Simulation summary

When Cs3Co2O5 in Cm is calculated with r²SCAN+U, the atomic volume is 24.1 A^3/atom.
When K3Be2H7 in C2 is calculated with GGA-PBE, the computed E_g is 4.65 eV.
When cubic NbMnRh2 in Fm-3m, no. 225 is calculated with r²SCAN, the atomic volume is 15.1 A^3/atom.
When monoclinic NaC7 in P2/m, no. 10 is calculated with r²SCAN+rVV10, the magnetization M is 0.00 μB/atom.
When hexagonal RbNiBi3 in P63/mmc, no. 194 is calculated with r²SCAN+rVV10, the magnetization M is 0.00 μB/atom.
When rhombohedral Sr3Ca2Fe3O12 in R3, no. 146 is calculated with r²SCAN+U, the atomic volume is 12.1 A^3/atom.
When HBO in Pca21 is calculated with r²SCAN, the magnetization M is 0.00 μB/atom.
We ran r²SCANh on triclinic K2InH2(BH4) in P-1, no. 2 and found that its computed minimum vertical gap between the valence and conduction bands is 1.89 eV, its ρ is 2.08 g/cm^3 and its energy above the convex hull of competing phases is 24 meV atom⁻¹.
We ran r²SCAN+rVV10 on tetragonal CaMnSn in P4/nmm, no. 129 and found that its enthalpy of formation is -0.55 eV/atom.
We ran HSE06+D3 on rhombohedral ZnSn2F6 in R3, no. 146 and found that its computed minimum vertical gap between the valence and conduction bands is 4.93 eV, its ρ is 4.58 g/cm^3 and its energy above the convex hull of competing phases is 82 meV atom⁻¹.
We ran r²SCAN+rVV10 on trigonal Ba2La6O11 in P-3m1, no. 164 and found that its atomic volume is 17.3 A^3/atom.
When monoclinic tetraphosphorus pentasulfide in P21, no. 4 is calculated with r²SCAN+D4, the ρ is 2.13 g/cm^3 and the energy above the convex hull of competing phases is 13 meV atom⁻¹. In the lab, it shows a density of 2.17 g/cm³ (298 K).
We ran r²SCAN on tetragonal LiZrRhPb in P4mm, no. 99 and found that its atomic volume is 18.6 A^3/atom.
We ran r²SCAN+rVV10 on LiHoO2 in P21/c (remark: 4f moments left out) and found that its magnetization M is 0.00 μB/atom.
When cubic strontium silicofluoride in Fm-3m, no. 225 is calculated with r²SCAN, the ρ is 2.77 g/cm^3, the energy above the convex hull of competing phases is 42 meV atom⁻¹ and the cohesive energy per atom is 5.23 eV/atom.
We ran HSE on tetragonal K2TlVS4 in I-42m, no. 121 and found that its computed E_g is 2.56 eV.
We ran r²SCAN on orthorhombic CeOs2B2 in Fddd, no. 70 and found that its enthalpy of formation is -0.54 eV/atom.
When monoclinic yttrium chromate(VI) in C2, no. 5 is calculated with r²SCAN+U, the atomic volume is 16.9 A^3/atom.
We ran r²SCAN+rVV10 on Cs2RbCl3 in Cmmm and found that its magnetization M is 0.00 μB/atom.
When rhombohedral SrEuSe2 in R-3m, no. 166 is calculated with r²SCAN+rVV10 (remark: the magnetic order is undecided), the magnetization M is 1.75 μB/atom.
When NaMnO2 in P21/c is calculated with r²SCAN+U, the ρ is 4.29 g/cm^3. In the lab, NaMnO2 (β, Pmmn) shows a density of 4.2 g/cm³.
When hexagonal YPtAs in P63/mmc, no. 194 is calculated with HSE, the computed E_g is 0.00 eV.
We ran HSE on Li5NBr2 in P4/mmm and found that its computed E_g is 1.23 eV.
When rhombohedral PbBi2HgTe5 in R3m, no. 160 is calculated with r²SCAN+rVV10, the atomic volume is 34.8 A^3/atom.
We ran r²SCAN on tetragonal ferric orthophosphate in I-4, no. 82 and found that its enthalpy of formation is -2.09 eV/atom. In experiments on FePO4 (heterosite, Pnma), the formation enthalpy is -299.6 kcal/mol.
When monoclinic PbLu2Se4 in P2/m, no. 10 is calculated with PBEsol, quasi-harmonic to first order, the average linear thermal expansion coefficient at 300 K (PBEsol) is 13.4 ppm/K, the linear thermal expansivity α averaged from 300 K to 1000 K using the PBEsol functional is 13.7 ppm/K, the GGA-PBEsol mean Grüneisen coefficient at 300 K is 1.30 and the (∂P/∂T)_V at 300 K from PBEsol is 1.88 MPa/K.
When hexagonal LiGa in P63/mmc, no. 194 is calculated with r²SCAN, the magnetization M is 0.00 μB/atom.
When AsCl3 in Pnma is calculated with r²SCAN+D4, the magnetization M is 0.00 μB/atom.
When VAu5Ga2 in Pmc21 is calculated with r²SCAN, the B_0 is 112 GPa.
We ran r²SCAN on tetragonal Ba2Ca5 in I4/mmm, no. 139 and found that its ρ is 2.27 g/cm^3 and its cohesive energy per atom is 2.04 eV/atom.
We ran HSE on orthorhombic Cs2Au2ICl5 in Pmm2, no. 25 and found that its computed minimum vertical gap between the valence and conduction bands is 0.62 eV.
When tetragonal lutetium orthoniobate in P4/nbm, no. 125 is calculated with HSE, the computed E_g is 5.13 eV.